Simulation summary

Ir2La5Zn5 (space group No. 12); r2SCAN; average DOS within approximately ±0.4 eV of the Fermi level 0.812 states/eV per atom
Ba3N2NiO (space group No. 123), P_O, on 1 of 4 sublattice sites; PBEsol+DMFT; maximum dynamically screened moment of a d shell in the paramagnetic state 0.431 Bohr magnetons; max. d-shell μ_inst 1.099 Bohr magnetons